Computed values

aluminum nitride, Al-site P ($\mathrm{P_{Al}}$), charge +1, spin 1/2, about Cs symmetry, nucleus: Al with 4 N at 1.87 to 1.93 Å, 3.18 Å from the atom with the most spin / HSE (remark: this charge is never the stable one; the isotropic part lacks core polarization) / ²⁷Al isotropic hyperfine coupling constant 72.4 MHz / b(²⁷Al) = (A$_{∥}$ − A$_{iso}$)/2 4.08 MHz